Formula	Space group	System	Theory	Remark	Result
amorphous In-Ga mixed oxide with a molar In-to-Ga ratio of 2:1	-	In atom (neighbours O at 2.06, 2.11, 2.17, 2.18, 2.36 and 2.39 Å; nearest metal Ga at 3.16 Å; 2.43 Å from the defect) at interstitial H (charge +1; as a hydroxyl; nearest metals In at 2.4 Å, In at 2.4 Å, In at 3.0 Å, Ga at 3.1 Å and Ga at 3.1 Å)	HSE06 on r2SCAN geometries	such values missed their lab check, which had only other elements; a learned potential made the glass; the sign means little, as η is near 1	C_Q(¹¹⁵In) -309 MHz; asymmetry ηQ of the quadrupole coupling tensor 0.98
gas-phase addition Mo((CH3)3CN)2Cl2 + N2H4 → Mo((CH3)3CNH)((CH3)3CN)(NH2NH)Cl2	-	-	transition-state theory with Eckart tunneling on ωB97M-V//ωB97X-D3(BJ) (ωB97X-V for some structures)	not checked against measurements; may be far slower at low pressure	log10 of the per-collision reaction probability at 100 °C in the high-pressure limit -14.0; log10 of the per-collision reaction probability at 200 °C in the high-pressure limit -12.6; log10 of the per-collision reaction probability at 300 °C in the high-pressure limit -11.5; log10 of the per-collision reaction probability at 400 °C in the high-pressure limit -10.7
amorphous In-Zn oxide (In:Zn = 5:1)	-	O atom (neighbours In at 2.17 Å (which has 6 O), In at 2.18 Å (4 O), In at 2.21 Å (6 O), In at 2.25 Å (5 O); 2.41 Å from the defect) at an O vacancy (charge 0; the missing O was bonded to 4 In; nearest metals In at 1.9 Å, In at 1.9 Å, In at 2.3 Å, In at 2.4 Å and In at 3.8 Å)	LAK with a full core hole on r2SCAN geometries	such values missed their lab check; a learned potential made the glass; it may ionize in a larger cell	O K-edge absorption onset shift relative to the same atom without the defect -0.52 eV; shift in the center of gravity of the O K-edge absorption relative to the same atom without the defect -0.24 eV
Te-doped AlAs (F-43m, 6.25% of As sites substituted, 1.4×10²¹ cm⁻³)	-	periodic array of neutral dopants, at the undoped r2SCAN lattice, no spin-orbit coupling	r2SCAN meta-GGA	the same calculation in HSE06 missed its lab check	calculated energy gap change of the dopant-free host with an equal number of excess electrons in a homogeneous neutralizing background -0.020 eV; Drude effective mass of the pure host with as many conduction electrons on a homogeneous positive background 0.438 m_0; bare plasma energy of the jellium-doped host at the same electron density 2.07 eV
bare β-Mo2N(001)	-	ordered monolayer of the amine C6H7N (R-NH2 → RNH2*, R = phenyl), 3.69 molecules per nm², 2 per cell	BEEF-vdW on rev-vdW-DF2 geometries	not checked against measurements; r2SCAN+rVV10's magnetism here may be an artefact; the uncoated surface has a lower, rebuilt form; a ring has leant over, and binds through its carbons	reaction energy per molecule relative to the uncoated surface and gas-phase molecules (negative = favorable) -0.72 eV
heterostructure of SiO2 on 4H-SiC with (11-20) substrate orientation	-	C atom (bonded to 1 H at 1.09 Å and 3 Si at 1.86 Å; bonded to the added H; 2.2 Å into the 4H-SiC from the interface) at a Si vacancy with added 2 H (charge -2; 2.2 Å into the 4H-SiC from the interface) in a stack	PBEsol ΔSCF on HSE06 geometries	atoms' shifts narrowly missed their lab check; one small model of the interface	defect-induced shift in the C 1s binding energy of the same atom -1.11 eV; C 1s core-level shift in the initial-state approximation, with respect to the same atom in the absence of the defect -1.34 eV; contribution of final-state screening to the carbon 1s XPS shift compared with the same atom without the defect 0.23 eV
wurtzite AlN with 8.33% Zn and 8.33% Zr on the cation sublattice	-	(0001) film at -2% biaxial strain, one quasi-random Al40Zn4Zr4N48 cell, uniform polarization reversal through the layered hexagonal structure	DFT-LDA	the same calculation in r2SCAN+rVV10 missed its lab check; real films switch at far lower fields	intrinsic coercive field from the maximum slope of the switching path, forward 38.9 MV/cm; intrinsic coercive field for backward switching, from the steepest slope of the energy path 39.1 MV/cm
TiN	Fm-3m	cleavage through a sheet of S on N sites in the (100) plane, 2.79 S per nm² or 1 per 4 primitive cells of the plane, neutral cell, cut between atomic planes 2.12 Å apart, with Ti and N outermost on both sides	r2SCAN+rVV10 on r2SCAN geometries	not checked against measurements	relaxed ΔW_sep per S atom (bulk-to-surface E_seg, negative if embrittling) -3.55 eV; change in relaxed work of separation ΔW_sep/W_sep,0 relative to the pure crystal -44.4 %; energy per unit cross-sectional area to cleave into two relaxed surfaces 1.988 J/m²